CdRhF6 (R-3) by DFT-r2SCAN => theoretical least direct gap 0.37 eV
perovskite KCoF3 (Pm-3m) by r2SCAN+U => theoretical least direct gap 3.89 eV
BeCdSi2P4 (I-4) by DFT-r2SCAN => theoretical least direct gap 1.69 eV
Ag2HgGeS4 (I-42m) by DFT-r2SCAN => theoretical least direct gap 0.55 eV, theoretical band gap with spin-orbit coupling 0.52 eV
Ag4SeS (P4mm) by DFT-r2SCAN => theoretical least direct gap 1.86 eV
orthorhombic LuAlO3 by DFT-r2SCAN => theoretical least direct gap 6.77 eV
NaAl(CO3)(OH)2 (Imma) by DFT-r2SCAN => theoretical least direct gap 5.99 eV
SrAl2S4 (Cccm) by DFT-r2SCAN => theoretical least direct gap 4.39 eV